Task: estimate the rev-vdW-DF2 result for Al2SeSCl2 in Pm.
Answer: formation energy -1.3 eV/atom

Q: What does hybrid DFT (HSE06) give for MgMnSe2 in P4/nmm, no. 129 ((4+4) SL) (remark: not the ground state)?
A: The computed band gap is 1.2 eV.

Q: What does SevenNet-0 (machine-learned potential) give for Ti2FeCoNi2GaAl in Pmm2, no. 25 ((1+1) SL)?
A: The volume is 13 Å³/atom.

Task: estimate the DFT (PBEsol) result for MgAl2Se2S2 in C2, no. 5 ((1+1) SL).
Answer: hole mass (harmonic mean over directions) 1.164 m_e, shear modulus (Hill average) 20.13 GPa, Young's modulus (Hill average) 51.41 GPa, highest zone-centre vibration of the computed cell 432.6 cm⁻¹, Poisson's ratio (Hill average) 0.277 and longitudinal speed of sound in a polycrystal 4.621 km/s

Q: What does PET-MAD-S 1.6 (machine-learned potential) give for Ba2LiCuAs2 in C2/m, no. 12 ((1+1) SL)?
A: The volume is 30 Å³/atom.

Q: What does vdW-DF3-opt1 give for hcp Sn in P63/mmc, no. 194?
A: The density of states within about 0.4 eV of the Fermi level is 0.546 states/eV per atom.

Task: estimate the DFT (LDA) result for SrNiS3 in P63/mmc, no. 194 (remark: doubtful: it includes the strain energy of another functional's geometry).
Answer: formation energy -1.0 eV/atom

Task: estimate the DFT (r2SCAN) result for MgTaPtAu in P4mm (1 + 1 superlattice).
Answer: bulk modulus 155 GPa

Q: What does DFT (r2SCAN) give for Cu4SnGeS2Te4 in Pmn21, no. 31 ((2+2) SL)?
A: The volume is 25 Å³/atom.

Q: What does rev-vdW-DF2 give for MoO2 in R3m, no. 160?
A: The median energy of the optical transitions is 4.009 eV.

Task: estimate the DFT (r2SCAN) result for Mg2Au4AlGa in P-6m2 (2 + 2 superlattice).
Answer: formation energy -0.5 eV/atom

Task: estimate the hybrid DFT (HSE06) result for Sc2GaS in P63/mmc.
Answer: computed band gap 0.0 eV